Crystal	Space group	Functional	Result
RbCuCrF6	C2	r2SCAN+U	m_e*[010] 39 m₀; electron m* (∥ a) 43 m₀
Mg2PaNpO8	Cmmm	r2SCAN meta-GGA	m_e*[010] 22 m₀; electron m* (∥ a) 44 m₀
TaO2Br	Cmcm	r2SCAN+rVV10	electron m* (∥ a) 0.28 m₀; electron effective mass along [001] 0.43 m₀
CsAg2AsO4	I-42m	r2SCAN meta-GGA	effective mass of electrons in the (001) plane 0.32 m₀; electron effective mass along [001] 0.35 m₀
CuCN2	Cmcm	r2SCAN meta-GGA	electron effective mass along [001] 0.33 m₀; electron m* (∥ a) 1.3 m₀
TlPbI3	Cmcm	r2SCAN+rVV10	electron m* (∥ a) 0.19 m₀; m_e*[010] 0.43 m₀; electron effective mass along [001] 1.4 m₀
RbCuPS4	I4/mcm	r2SCAN+rVV10	effective mass of electrons in the (001) plane 4.0 m₀; electron effective mass along [001] 1.3 m₀
ordered Rb0.5K0.5PbAs	P3m1	r2SCAN+rVV10	effective mass of electrons in the (001) plane 0.22 m₀; electron effective mass along [001] 0.46 m₀
Ag3BiS3	R3c	r2SCAN meta-GGA	effective mass of electrons in the (001) plane 0.52 m₀; electron effective mass along [001] 0.41 m₀
RbCuAl(PO4)2	P21/c	r2SCAN meta-GGA	electron m* (∥ a) 20 m₀
Cu2CdO4	I41/a	r2SCAN meta-GGA	effective mass of electrons in the (001) plane 1.5 m₀; electron effective mass along [001] 5.4 m₀
Ca2GaGeN	P21/m	r2SCAN meta-GGA	m_e*[010] 0.46 m₀; electron effective mass along a direction 4° from [101] 0.55 m₀; electron effective mass along a direction 8° from [10−1] 2.2 m₀